Computed values

Calculations on the HfSiC2(11-20) surface (P3m1) (film 6.7 angstroms in thickness) with DFT-r2SCAN yield an avg. NN distance rNN of 1.900 Å, an extent of the slab's atomic coordinates along the surface normal of 5.330 Å and a closest atom–atom distance of 1.784 Å.
Calculations on the CoNiSi2(100) surface (P21) (film 13.2 angstroms in thickness) with DFT-PBEsol yield an avg. NN distance rNN of 2.263 Å, an extent of the slab's atomic coordinates along the surface normal of 12.37 Å and a closest atom–atom distance of 2.191 Å.
Calculations on the Cs2YAgF6(110) surface (Fm-3m) (film 13.3 angstroms in thickness) with DFT-r2SCAN yield an avg. NN distance rNN of 2.364 Å, an extent of the slab's atomic coordinates along the surface normal of 12.32 Å and a closest atom–atom distance of 2.095 Å.
With DFT-r2SCAN, we obtain for the LiC(100) surface (Immm) (film 5.4 angstroms in thickness) an avg. NN distance rNN of 1.706 Å, an extent of the slab's atomic coordinates along the surface normal of 3.532 Å and a closest atom–atom distance of 1.250 Å.
Calculations on the GaSb-I(110) surface (film 4.4 angstroms in thickness) with DFT-PBE yield an avg. NN distance rNN of 2.642 Å, an extent of the slab's atomic coordinates along the surface normal of 2.779 Å and a closest atom–atom distance of 2.642 Å.
Calculations on the α-cristobalite SiO2(100) surface (P41212) (film 4.9 angstroms in thickness) with DFT (LDA) yield an avg. NN distance rNN of 1.623 Å, an extent of the slab's atomic coordinates along the surface normal of 2.131 Å and a closest atom–atom distance of 1.609 Å.
With DFT-PBEsol, we obtain for the ordered Hf0.5Zr0.5O2(010) surface (Pc) (film 5.0 angstroms in thickness) an avg. NN distance rNN of 1.995 Å, an extent of the slab's atomic coordinates along the surface normal of 4.179 Å and a closest atom–atom distance of 1.947 Å.
Calculations on the (11-20) surface of InAlSb2 (R3m) (8.9 Å film) with DFT (LDA) yield an avg. NN distance rNN of 2.684 Å, an extent of the slab's atomic coordinates along the surface normal of 7.553 Å and a closest atom–atom distance of 2.643 Å.
Calculations on the K2WCl6(111) surface (Fm-3m) (film 17.3 angstroms in thickness) with DFT-PBE yield an avg. NN distance rNN of 2.617 Å, an extent of the slab's atomic coordinates along the surface normal of 14.40 Å and a closest atom–atom distance of 2.376 Å.
Calculations on a (110) film of Cu (about 9 Å thick, with Au for the outermost Cu) with DFT-PBEsol yield an avg. NN distance rNN of 2.509 Å, a thickness between the outermost atoms of 7.970 Å and a distance from a substituent to the closest unsubstituted atom of the slab of 2.633 Å.
With rev-vdW-DF2, we obtain for a 2D sheet of rhombohedral CrBr3 (2 layers thick) an avg. NN distance rNN of 2.502 Å, a thickness between the outermost atoms of 8.970 Å and an average interlayer spacing of 6.101 Å.
Calculations on the InLiO(110) surface (P4/mmm) (film 8.3 angstroms in thickness) with DFT (LDA) yield an avg. NN distance rNN of 2.068 Å, an extent of the slab's atomic coordinates along the surface normal of 6.753 Å and a closest atom–atom distance of 1.937 Å.
Calculations on the rock-salt YS(001) surface (Fm-3m) (film 21.8 angstroms in thickness) with DFT-r2SCAN yield an avg. NN distance rNN of 2.720 Å, an extent of the slab's atomic coordinates along the surface normal of 19.73 Å and a closest atom–atom distance of 2.632 Å.
Calculations on the (11-20) surface of AsP (R3m) (16.3 Å film) with DFT-PBEsol yield an avg. NN distance rNN of 2.352 Å, an extent of the slab's atomic coordinates along the surface normal of 14.39 Å and a closest atom–atom distance of 2.288 Å.
With DFT-PBE, we obtain for the ordered Hf0.5Ti0.5C(11-20) surface (R-3m) (film 6.4 angstroms in thickness) an avg. NN distance rNN of 2.063 Å, an extent of the slab's atomic coordinates along the surface normal of 4.682 Å and a closest atom–atom distance of 2.022 Å.
With DFT-PBE, we obtain for the (110) surface of rock-salt MnO (Fm-3m) (7.9 Å film) (remark: not the ground state) an avg. NN distance rNN of 2.125 Å, an extent of the slab's atomic coordinates along the surface normal of 6.119 Å and a closest atom–atom distance of 2.053 Å.
Calculations on the TaRuN(100) surface (P4/nmm) (film 7.6 angstroms in thickness) with DFT-PBE yield an avg. NN distance rNN of 2.126 Å, an extent of the slab's atomic coordinates along the surface normal of 6.084 Å and a closest atom–atom distance of 1.958 Å.
Calculations on the TiSi(100) surface (Cmmm) (film 5.4 angstroms in thickness) with DFT-PBEsol yield an avg. NN distance rNN of 2.631 Å, an extent of the slab's atomic coordinates along the surface normal of 3.677 Å and a closest atom–atom distance of 2.624 Å.
With DFT-PBE, we obtain for the hexagonal CdTe(11-20) surface (film 7.0 angstroms in thickness) an avg. NN distance rNN of 2.812 Å, an extent of the slab's atomic coordinates along the surface normal of 5.030 Å and a closest atom–atom distance of 2.789 Å.
With DFT-PBE, we obtain for a (11-20)-oriented film of ZnSe (thickness of about 8 Å, with substitution of the outermost Se by S) an avg. NN distance rNN of 2.333 Å, a thickness between the outermost atoms of 5.990 Å and a distance from a substituent to the closest unsubstituted atom of the slab of 2.278 Å.
Calculations on the (100) surface of Ag2IBr (P4/nmm) (8.6 Å film) with DFT-PBE yield an avg. NN distance rNN of 2.697 Å, an extent of the slab's atomic coordinates along the surface normal of 8.396 Å and a closest atom–atom distance of 2.623 Å.
Calculations on the TaN(10-10) surface (P-62m) (film 6.0 angstroms in thickness) with DFT-PBEsol yield an avg. NN distance rNN of 1.973 Å, an extent of the slab's atomic coordinates along the surface normal of 4.514 Å and a closest atom–atom distance of 1.917 Å.
Calculations on the HfNbCN(11-20) surface (R3m) (film 7.9 angstroms in thickness) with DFT-PBEsol yield an avg. NN distance rNN of 2.115 Å, an extent of the slab's atomic coordinates along the surface normal of 6.338 Å and a closest atom–atom distance of 2.060 Å.
With rev-vdW-DF2, we obtain for a 2D sheet of GeSb2Te4 (R3m) (layer count 1) an avg. NN distance rNN of 2.979 Å, a thickness between the outermost atoms of 11.14 Å and a cell length a of 4.236 Å.